First-principles data

crystal  symmetry  case  method  remark  result  lab value
ordered Sn0.5Ge0.5F4  C2/m, no. 12  -  LDA  -  hole mass (harmonic mean over directions) 3.100 m_e  -
Pb3SnTe4  P4/mmm, no. 123  -  GGA-PBE  -  bulk modulus 39 GPa  -
Ta2O5 (tantalum pentoxide)  Pmm2, no. 25  -  revTPSS  -  computed band gap 2.09 eV  Ta2O5 (phase not stated): band gap = 3.9 eV
ordered Hf0.75Zr0.25Se2  C2/m, no. 12  -1% biaxial strain parallel to (100)  r²SCAN+D3(BJ)  -  hole mass (harmonic mean over directions) 0.264 m_e; energy relative to the unstrained cell 2.464 meV/atom; mean in-plane stress, positive in tension -1.525 GPa  -
Ge2O8SiZr  C2, no. 5  +1.5% biaxial strain parallel to (001)  HSE06@PBE  -  computed band gap 6.29 eV  -
ordered Si0.5Sn0.5  R-3m, no. 166  -  GFN1-xTB (tight binding)  -  volume 27.4 Å³/atom  -
tetragonal barium peroxide  -  +2% biaxial strain parallel to (110)  vdW-DF-cx  -  computed smallest direct gap 2.369 eV  -
Pb2ZnO3  C2/m  on the lattice of Sn2ZnO3  PBEsol+D3(BJ)  -  mean electron effective mass 0.35 m_e  -
RhTmV  Pnma, no. 62  -  GGA-PBE  4f levels left out  computed gap between filled and empty bands at the mesh's k-points, which can be wider than the band gap (0 if under 0.1 eV) 0.00 eV  -
rhombohedral bismuth  R-3m, no. 166  uniaxial strain ∥ [1-100]: -1.5%  AM05  -  energy relative to the unstrained cell 1.287 meV/atom; uniaxial stress, positive in tension -0.772 GPa  -
CuO5Zn4  I-4m2, no. 119  -  r²SCAN  -  formation energy -1.41 eV/atom  -
SnGeSi2O8  P2/m  -2.4% biaxial strain in the (001) plane  MACE-MPA-0+D3(BJ) (machine-learned potential)  -  volume 9.2 Å³/atom  -
AlN4ScY2  R-3m, no. 166  -  GGA-PBE  -  elastic constant C13 85.41 GPa; elastic constant C33 379.9 GPa; elastic constant C44 108.3 GPa  -
Al8C3Ge3  C2/m  on the lattice of Al8C3Si3  PW91  -  density of states within about 0.4 eV of the Fermi level 0.221 states/eV per atom  -
GeSSe3Sn  Pm, no. 6  -  PBE+D3(BJ)  -  lattice constant a 6.358 Å; lattice constant b 3.684 Å; lattice constant c 11.80 Å; density 5.530 g/cm³; mean distance to the nearest neighbour 2.584 Å; β of the conventional cell 90.07 °  -
Cd3Ga2Pt3  Pmm2, no. 25  -  SevenNet-l3i5 (machine-learned potential)  -  shear modulus (Hill average) 15.34 GPa; Young's modulus (Hill average) 43.50 GPa  -